## Li₂PdI₆, point defect Na_{Li} in a sheet, 1 in every 8 substituted
DFT (r2SCAN) results
lattice constant a: 7.183 Å
height between the outermost atoms: 3.246 Å
mean distance from the doped site to its 6 nearest neighbours: 3.093 Å
change in area per atom: 1.640 %

## tetragonal V₂Co₂Au (P4/mbm)
DFT (r2SCAN) results
lattice constant a: 6.817 Å
lattice constant c: 2.710 Å